[HSE06] Mg2CuInS4(100) surface in I-42m, tetragonal, 11.2 Å thick film: surface energy = 1.14 J/m²